DFT results

tetragonal Ag2GaAlO4 (I-4, No. 82) was studied in AM05, where its calculated E_g equals 0.31 eV.
LiCuInAlTe2S2 (P1) was studied in vdW-DF2, where its volume per atom equals 27.2 Å^3/atom.
Within GGA-PBEsol, RuCuP (F-43m) is found to have a density of states within about 0.2 eV of the Fermi energy of 0.472 states/eV per atom, a Fermi-surface average of v_F of 6.265 10⁵ m/s, a polycrystalline shear modulus in the Voigt-Reuss-Hill approximation of 68.59 GPa, a modulus of elasticity (Hill average) of 185.9 GPa, an elastic constant C11 of 305.3 GPa and an elastic constant C12 of 169.0 GPa.
TiNbWRu (Pmmm) was studied in GGA-PBEsol, where its intrinsic resistivity at 300 K equals 8.9 μΩ-cm.
Within r²SCAN+rVV10, Na2IrNi (R3m) is found to have a ΔE_f of 0.40 eV atom⁻¹.
Within N12, cubic MgY2Ag (Fm-3m, No. 225) (remark: without LO-TO splitting) is found to have a highest Γ-point phonon frequency of 267 cm^-1.
Within r²SCAN, two-layer pseudowollastonite (CaSiO3) (C2/c, No. 15) (uniaxially strained by +1.2% along [001]) is found to have a lattice parameter a of 11.78 Å, a cell length b of 6.810 Å, a unit-cell edge length c of 10.64 Å, a mass density of 2.914 g/cm³, a mean NN distance of 1.744 Å and a shortest bond length from Ca to its first coordination sphere of 2.271 Å. When unstrained CaSiO3 (pseudowollastonite, C2/c) is measured, the density is 2.9 g/cm³.
In4GaAsSb4 (Imm2) was studied in DFT-LDA, where its ΔE_f equals -0.10 eV atom⁻¹.
orthorhombic Al3In5 (Amm2, No. 38) was studied in PET-MAD-S 1.6 (machine-learned potential), where its frequency of the highest optical mode at Γ in the computed cell equals 188.7 cm^-1.
Within GGA-PBEsol, tetragonal Ba4H4AtCl3 (I4mm, No. 107) is found to have a mean high-frequency relative permittivity of 4.123, a static refractive index n(0) averaged over directions of 2.030 and an optical birefringence (extraordinary minus ordinary) of -0.021.
Within DFT-LDA, rhombohedral Sr2PdZn (R3m, No. 160) (remark: doubtful) is found to have a Fermi-surface average of v_F of 5.418 10⁵ m/s.
Mo2GeSi3 (Amm2) was studied in PET-MAD-S 1.6 (machine-learned potential), where its polycrystalline shear modulus in the Voigt-Reuss-Hill approximation equals 173.8 GPa, its modulus of elasticity (Hill average) equals 396.3 GPa, its Poisson's ratio from the Hill-averaged bulk and shear moduli equals 0.140, its polycrystalline longitudinal elastic wave velocity v_l equals 7.678 km/s, its shear sound speed (polycrystalline) equals 4.966 km/s and its Debye temperature from elastic constants equals 678.0 K.
Within PET-OMat-S (machine-learned potential), rhombohedral Al5As2P3 (R3m, No. 160) is found to have a polycrystalline shear modulus in the Voigt-Reuss-Hill approximation of 43.69 GPa, a modulus of elasticity (Hill average) of 109.9 GPa, an elastic constant C11 of 141.5 GPa, an elastic constant C12 of 46.95 GPa, an elastic constant C13 of 37.60 GPa and an elastic constant C33 of 152.5 GPa.
Within sX-LDA, rhombohedral AcRhH6 (R-3m, No. 166) ((0001)-plane biaxial strain: -2%) is found to have a calculated E_g of 2.67 eV.
B2 RhAl (Pm-3m, No. 221) ((111)-plane biaxial strain: -1%) was studied in GGA-PBEsol (remark: without LO-TO splitting), where its highest Γ-point phonon frequency equals 305 cm^-1.
AlSe (C2/m) was studied in RS-DDH, where its calculated E_g equals 2.20 eV.